* SrCaMgSe3 (C2/c): PET-OMat-S (machine-learned potential) (remark: doubtful: the cell and its end members may not have kept one structure) energy of mixing from Ca2MgSe3 and Sr2MgSe3 in the Immm structure 6.906 meV/atom